DFT results

- amorphous TiO2 with 4.1 OH/nm², tetrakis(tert-butoxo)hafnium adsorbed, 1.46 nm² cell: rev-vdW-DF2//r2SCAN+rVV10 (remark: not checked against measurements; crowded by its periodic images; one patch of a glass that a learned potential made) molecular E_ads, negative for exothermic adsorption -2.01 eV
- HF* on the Mo/N-terminated β-Mo2N(001) surface: r2SCAN+rVV10//rev-vdW-DF2 (remark: the same calculation in rev-vdW-DF2 missed its lab check) adsorption energy (negative values indicate binding) -0.60 eV
- adsorbate-free CoSi2(111) cut to expose an intact Si-Co-Si sandwich layer, surface Si atom (bonded to 3 Co and 2 Si, and to O of the adsorbate; 0.1 Å below the adsorbate-free surface's top heavy atom) beside intact adsorbed W(CO)6, coverage 0.91 per nm²: r2SCAN ΔSCF on r2SCAN+rVV10 geometries (remark: its lab check passed, but had no case like this; partly dissociated, with a bond stretched by over 18%; at best metastable, as a reacted form is lower) Si 2p3/2 XPS peak position on a Fermi-referenced binding-energy scale calibrated with one measured line 99.64 eV, Si 2p3/2 binding energy shift relative to the substrate peak 0.26 eV, initial-state contribution to the substrate-referenced silicon 2p3/2 binding-energy shift 0.27 eV, core-hole screening contribution to the Si 2p3/2 BE shift relative to the substrate signal -0.01 eV
- non-crystalline In-Ga oxide of metal composition In:Ga = 2:1, O atom (bonded to 3 Ga; 3.63 Å from the defect) at an O vacancy (charge +2; the missing O was bonded to 3 In and 1 Ga; nearest metals Ga at 2.1 Å, In at 2.4 Å, In at 2.6 Å, Ga at 3.2 Å and In at 3.3 Å): r2SCAN (remark: such values missed their lab check; a learned potential made the glass) ¹⁷O C_Q 6.05 MHz, asymmetry parameter η of the electric field gradient tensor 0.60